r²SCAN predicts that SrCaSi2 (strontium calcium silicide) (Amm2) has an unscreened free-electron (Drude) plasma energy of 2.47 eV, a smallest principal Drude plasma energy ħω_p of 1.74 eV, a lowest plasmon energy of 12.43 eV, a solar absorptance of an opaque sample of 63 %, a visible transmittance T_vis at a film thickness of 10 nm of 34 % and a width of the hyperbolic frequency range of 0.00 eV. r²SCAN predicts that C14 Be2Fe has an unscreened free-electron (Drude) plasma energy of 4.31 eV, a smallest principal Drude plasma energy ħω_p of 3.95 eV, a lowest plasmon energy of 21.79 eV, a localized surface plasmon resonance quality factor −ε_1/ε_2 at 633 nm of 0.10, a solar absorptance of an opaque sample of 41 % and a visible transmittance T_vis at a film thickness of 10 nm of 23 %. r²SCAN gives V8C2N (C2/m) an unscreened free-electron (Drude) plasma energy of 3.09 eV, a smallest principal Drude plasma energy ħω_p of 2.84 eV, a lowest plasmon energy of 14.71 eV, a solar absorptance of an opaque sample of 40 %, a visible transmittance T_vis at a film thickness of 10 nm of 17 % and a width of the hyperbolic frequency range of 0.00 eV. r²SCAN predicts that the Mg-Cr-Ir compound MgCrIr2 (P4/mmm) has an unscreened free-electron (Drude) plasma energy of 3.61 eV, a lowest plasmon energy of 17.10 eV, a localized surface plasmon resonance quality factor −ε_1/ε_2 at 633 nm of 0.08, a solar absorptance of an opaque sample of 39 %, a visible transmittance T_vis at a film thickness of 10 nm of 15 % and a mean imaginary part of the interband dielectric function from 800 to 2500 nm of 37. r²SCAN gives the Sc-Rh-Ga-Al compound Sc4RhGa2Al (R-3m) an unscreened free-electron (Drude) plasma energy of 3.48 eV, a lowest plasmon energy of 13.77 eV, a solar absorptance of an opaque sample of 46 %, a visible transmittance T_vis at a film thickness of 10 nm of 27 %, a width of the hyperbolic frequency range of 0.00 eV and a mean imaginary part of the interband dielectric function from 800 to 2500 nm of 31. r²SCAN gives Sc2Co3Al9 (Cmcm) an unscreened free-electron (Drude) plasma energy of 2.94 eV, a smallest principal Drude plasma energy ħω_p of 2.28 eV, a lowest plasmon energy of 17.00 eV, a solar absorptance of an opaque sample of 48 %, a visible transmittance T_vis at a film thickness of 10 nm of 19 % and a width of the hyperbolic frequency range of 0.00 eV. r²SCAN predicts that the Sc-Ni-Zn compound ScNi9Zn2 (P4/mmm) has an unscreened free-electron (Drude) plasma energy of 3.90 eV, a smallest principal Drude plasma energy ħω_p of 3.13 eV, a lowest plasmon energy of 11.48 eV, a localized surface plasmon resonance quality factor −ε_1/ε_2 at 633 nm of 0.59, a solar absorptance of an opaque sample of 35 % and a visible transmittance T_vis at a film thickness of 10 nm of 23 %. r²SCAN predicts that the La-Ir-Pt compound La2IrPt (Amm2) has an unscreened free-electron (Drude) plasma energy of 4.66 eV, a smallest principal Drude plasma energy ħω_p of 4.14 eV, a lowest plasmon energy of 11.07 eV, a solar absorptance of an opaque sample of 45 %, a visible transmittance T_vis at a film thickness of 10 nm of 19 % and a width of the hyperbolic frequency range of 0.00 eV. r²SCAN predicts that Mg2Ir3P (magnesium iridium phosphide) (R-3m) has an unscreened free-electron (Drude) plasma energy of 3.39 eV, a smallest principal Drude plasma energy ħω_p of 2.83 eV, a lowest plasmon energy of 21.57 eV, a localized surface plasmon resonance quality factor −ε_1/ε_2 at 633 nm of 0.13, a solar absorptance of an opaque sample of 39 % and a visible transmittance T_vis at a film thickness of 10 nm of 19 %. r²SCAN predicts that the Ca-Rh-Pd compound Ca4RhPd3 (P4/mmm) has an unscreened free-electron (Drude) plasma energy of 4.15 eV, a smallest principal Drude plasma energy ħω_p of 4.02 eV, a lowest plasmon energy of 9.85 eV, a localized surface plasmon resonance quality factor −ε_1/ε_2 at 633 nm of 1.2, a solar absorptance of an opaque sample of 32 % and a visible transmittance T_vis at a film thickness of 10 nm of 45 %. r²SCAN gives Sc5Rh2Al4 (Pbam) an unscreened free-electron (Drude) plasma energy of 2.82 eV, a smallest principal Drude plasma energy ħω_p of 2.06 eV, a lowest plasmon energy of 13.88 eV, a localized surface plasmon resonance quality factor −ε_1/ε_2 at 633 nm of 0.00, a solar absorptance of an opaque sample of 41 % and a visible transmittance T_vis at a film thickness of 10 nm of 25 %. r²SCAN gives the Hf-Ru-Al compound HfRuAl (Cmcm) an unscreened free-electron (Drude) plasma energy of 4.71 eV, a smallest principal Drude plasma energy ħω_p of 3.81 eV, a lowest plasmon energy of 18.83 eV, a solar absorptance of an opaque sample of 46 %, a visible transmittance T_vis at a film thickness of 10 nm of 26 % and a width of the hyperbolic frequency range of 0.00 eV. r²SCAN gives YZr2Co2 (I4/mmm) an unscreened free-electron (Drude) plasma energy of 3.31 eV, a smallest principal Drude plasma energy ħω_p of 3.15 eV, a lowest plasmon energy of 14.28 eV, a solar absorptance of an opaque sample of 45 %, a visible transmittance T_vis at a film thickness of 10 nm of 18 % and a width of the hyperbolic frequency range of 0.00 eV. r2SCAN+rVV10 predicts that Ca2Ge2Sb (P4/mbm) has an unscreened free-electron (Drude) plasma energy of 3.84 eV, a smallest principal Drude plasma energy ħω_p of 3.63 eV, a lowest plasmon energy of 14.39 eV, a localized surface plasmon resonance quality factor −ε_1/ε_2 at 633 nm of 0.26, a solar absorptance of an opaque sample of 43 % and a visible transmittance T_vis at a film thickness of 10 nm of 22 %. r²SCAN gives Sc4CNS2 (P2/m) an unscreened free-electron (Drude) plasma energy of 3.95 eV, a smallest principal Drude plasma energy ħω_p of 3.46 eV, a lowest plasmon energy of 1.33 eV, a width Δ(ħω) of the transparency band above the plasmon of 0.35 eV, a solar absorptance of an opaque sample of 63 % and a visible transmittance T_vis at a film thickness of 10 nm of 55 %. r²SCAN gives W2AlB2 (tungsten aluminum boride) (P4/mbm) an unscreened free-electron (Drude) plasma energy of 4.60 eV, a smallest principal Drude plasma energy ħω_p of 3.82 eV, a solar absorptance of an opaque sample of 53 %, a visible transmittance T_vis at a film thickness of 10 nm of 29 % and a mean imaginary part of the interband dielectric function from 800 to 2500 nm of 9.1. r²SCAN gives the V-Cr-Ni compound V6CrNi (Cmmm) an unscreened free-electron (Drude) plasma energy of 4.07 eV, a smallest principal Drude plasma energy ħω_p of 3.42 eV, a lowest plasmon energy of 10.78 eV, a localized surface plasmon resonance quality factor −ε_1/ε_2 at 633 nm of 0.22, a solar absorptance of an opaque sample of 33 % and a visible transmittance T_vis at a film thickness of 10 nm of 17 %. r²SCAN predicts that the Hg-In compound HgIn8 (I4/mmm) has an unscreened free-electron (Drude) plasma energy of 9.60 eV, a smallest principal Drude plasma energy ħω_p of 9.49 eV, a lowest plasmon energy of 10.81 eV, a localized surface plasmon resonance quality factor −ε_1/ε_2 at 633 nm of 2.3, a solar absorptance of an opaque sample of 11 % and a visible transmittance T_vis at a film thickness of 10 nm of 15 %. r²SCAN gives HfNb2Ru5B2 (hafnium niobium ruthenium boride) (Cmmm) an unscreened free-electron (Drude) plasma energy of 2.43 eV, a smallest principal Drude plasma energy ħω_p of 1.72 eV, a lowest plasmon energy of 22.88 eV, a solar absorptance of an opaque sample of 45 %, a visible transmittance T_vis at a film thickness of 10 nm of 12 % and a width of the hyperbolic frequency range of 0.00 eV. r²SCAN gives NbWMo4 (Cmmm) an unscreened free-electron (Drude) plasma energy of 7.29 eV, a smallest principal Drude plasma energy ħω_p of 7.23 eV, a lowest plasmon energy of 10.95 eV, a localized surface plasmon resonance quality factor −ε_1/ε_2 at 633 nm of 0.05, a solar absorptance of an opaque sample of 34 % and a visible transmittance T_vis at a film thickness of 10 nm of 16 %. r²SCAN predicts that Sc4AlN3 (scandium aluminum nitride) (P63/mmc) has an unscreened free-electron (Drude) plasma energy of 3.70 eV, a smallest principal Drude plasma energy ħω_p of 1.00 eV, a lowest plasmon energy of 13.38 eV, a solar absorptance of an opaque sample of 54 %, a visible transmittance T_vis at a film thickness of 10 nm of 52 % and a width of the hyperbolic frequency range of 0.35 eV. r²SCAN gives Sr2Pt3AuIn4 (P-4m2) an unscreened free-electron (Drude) plasma energy of 4.65 eV, a smallest principal Drude plasma energy ħω_p of 3.57 eV, a lowest plasmon energy of 10.39 eV, a localized surface plasmon resonance quality factor −ε_1/ε_2 at 633 nm of 0.81, a solar absorptance of an opaque sample of 32 % and a visible transmittance T_vis at a film thickness of 10 nm of 34 %. r²SCAN predicts that Sr2Pd2Pb (C2/c) has an unscreened free-electron (Drude) plasma energy of 2.71 eV, a smallest principal Drude plasma energy ħω_p of 2.41 eV, a lowest plasmon energy of 10.65 eV, a localized surface plasmon resonance quality factor −ε_1/ε_2 at 633 nm of 0.24, a solar absorptance of an opaque sample of 45 % and a visible transmittance T_vis at a film thickness of 10 nm of 37 %. r2SCAN+rVV10 gives Bi3AuSe2 (bismuth gold selenide) (P-3m1) an unscreened free-electron (Drude) plasma energy of 3.17 eV, a smallest principal Drude plasma energy ħω_p of 1.50 eV, a lowest plasmon energy of 7.69 eV, a localized surface plasmon resonance quality factor −ε_1/ε_2 at 633 nm of 0.29, a solar absorptance of an opaque sample of 32 % and a visible transmittance T_vis at a film thickness of 10 nm of 13 %. r²SCAN predicts that the La-Rh-Pt-Ga compound La2Rh3PtGa4 (P-4m2) has an unscreened free-electron (Drude) plasma energy of 4.06 eV, a smallest principal Drude plasma energy ħω_p of 3.09 eV, a lowest plasmon energy of 13.09 eV, a solar absorptance of an opaque sample of 39 %, a visible transmittance T_vis at a film thickness of 10 nm of 25 % and a width of the hyperbolic frequency range of 0.00 eV. r²SCAN predicts that La6CO3N2 (C2/m) has an unscreened free-electron (Drude) plasma energy of 4.15 eV, a lowest plasmon energy of 11.86 eV, a solar absorptance of an opaque sample of 61 %, a visible transmittance T_vis at a film thickness of 10 nm of 79 %, a width of the hyperbolic frequency range of 0.00 eV and a mean imaginary part of the interband dielectric function from 800 to 2500 nm of 1.4. r²SCAN gives Sc2ZrN2 (scandium zirconium nitride) (R-3m) an unscreened free-electron (Drude) plasma energy of 2.56 eV, a smallest principal Drude plasma energy ħω_p of 1.23 eV, a lowest plasmon energy of 14.13 eV, a localized surface plasmon resonance quality factor −ε_1/ε_2 at 633 nm of 0.20, a solar absorptance of an opaque sample of 43 % and a visible transmittance T_vis at a film thickness of 10 nm of 36 %. r²SCAN predicts that the Hf-Ti-Ga compound HfTi2Ga (P4/mmm) has an unscreened free-electron (Drude) plasma energy of 3.01 eV, a smallest principal Drude plasma energy ħω_p of 2.77 eV, a lowest plasmon energy of 17.48 eV, a localized surface plasmon resonance quality factor −ε_1/ε_2 at 633 nm of 0.15, a solar absorptance of an opaque sample of 40 % and a visible transmittance T_vis at a film thickness of 10 nm of 20 %. r²SCAN gives the Th-Ni-Zn compound ThNi2Zn (R-3m) an unscreened free-electron (Drude) plasma energy of 4.69 eV, a smallest principal Drude plasma energy ħω_p of 3.81 eV, a lowest plasmon energy of 14.07 eV, a localized surface plasmon resonance quality factor −ε_1/ε_2 at 633 nm of 0.17, a solar absorptance of an opaque sample of 37 % and a visible transmittance T_vis at a film thickness of 10 nm of 22 %. r²SCAN predicts that the Zr-In compound Zr7In (Fm-3m) has an unscreened free-electron (Drude) plasma energy of 3.80 eV, a lowest plasmon energy of 16.00 eV, a localized surface plasmon resonance quality factor −ε_1/ε_2 at 633 nm of 0.42, a solar absorptance of an opaque sample of 36 %, a visible transmittance T_vis at a film thickness of 10 nm of 29 % and a mean imaginary part of the interband dielectric function from 800 to 2500 nm of 52. r²SCAN gives Sr2PdPtGa4 (Amm2) an unscreened free-electron (Drude) plasma energy of 4.41 eV, a smallest principal Drude plasma energy ħω_p of 3.75 eV, a lowest plasmon energy of 12.52 eV, a localized surface plasmon resonance quality factor −ε_1/ε_2 at 633 nm of 0.68, a solar absorptance of an opaque sample of 39 % and a visible transmittance T_vis at a film thickness of 10 nm of 40 %. r²SCAN predicts that Ti6O2N (Pnnm) has an unscreened free-electron (Drude) plasma energy of 2.38 eV, a smallest principal Drude plasma energy ħω_p of 1.94 eV, a lowest plasmon energy of 9.66 eV, a solar absorptance of an opaque sample of 47 %, a visible transmittance T_vis at a film thickness of 10 nm of 23 % and a width of the hyperbolic frequency range of 0.00 eV.